Calculated properties

Compound; Space group; Method; Remark; DOS near EF (about ±0.4 eV) [states/eV per atom]
ordered In0.5Ga0.5Te; P2/m, No. 10; DFT-PBE; -; 0.445
ordered Si3.5Ge2.5C; R3m, No. 160; DFT (LDA); doubtful; 0.105